Computed values

| formula | symmetry | system | theory | remark | result |
|---|---|---|---|---|---|
| rhombohedral AlGaO$_{3}$ (11$\bar{2}$0) | R$\bar{3}$ | 7.4 Å film | DFT-r2SCAN | - | surface energy 1.90 J/m2 |
| Te | Pm-3m | (001) surface, 16.0 Å film | DFT-PBE | - | surface energy 0.16 J/m2 |
| orthorhombic ordered Ga$_{0.5}$Al$_{0.5}$N | Pmn2$_{1}$ | - | DFT-PBEsol | - | mean atomic volume 10.9 A^3/atom |
| rhombohedral InScO$_{3}$ (0001) | R$\bar{3}$ | 19.4 Å film | DFT-PBE | - | surface energy 1.06 J/m2 |
| Cd3SSeTe | Imm2 | - | PBE0@PBE | - | theoretical smallest direct gap 1.815 eV |
| Hg2Zn3S4Se | Cm | neutral S vacancy (site 2 of 4), 30-atom cell | DFT-PBEsol | - | theoretical largest gap near E$_{F}$ 1.046 eV; theoretical occupied-unoccupied gap 1.046 eV |
| orthorhombic ordered RuGe$_{0.5}$Si$_{0.5}$ (100) | Pmn2$_{1}$ | 8.9 Å film | DFT-PBEsol | - | avg. NN distance r$_{NN}$ 2.397 Å; film thickness (nucleus to nucleus) 7.494 Å; shortest interatomic distance 2.315 Å |
| trigonal GeSi$_{5}$ | P$\bar{3}$m1 | Al-for-Ge substitution, 1 in 8 | BLYP | doubtful | net spin magnetisation per cell 0.333 μB; max. atomic spin moment m$_{s}$ 0.022 μB |
| rhombohedral InSbSeTe$_{2}$ | R3m | atomically thin sheet, 1 layer | PBE+D3(BJ) | - | formation energy -0.16 eV atom⁻¹ |
| monoclinic ordered Sn$_{0.5}$Si$_{0.5}$O$_{2}$ | P2 | - | PBE+D3 | doubtful: it includes the strain energy of another functional's geometry | formation energy -2.04 eV atom⁻¹ |
| orthorhombic BiPbRh (010) | Ima2 | 10.1 Å film | DFT-PBEsol | - | surface energy 0.57 J/m2 |
| orthorhombic ordered Ga$_{0.75}$Al$_{0.25}$As$_{0.75}$Sb$_{0.25}$ | Pmm2 | - | PET-OMat-S (machine-learned potential) | - | Hill-averaged shear modulus G$_{H}$ 36.06 GPa; VRH-averaged elastic modulus E 89.13 GPa |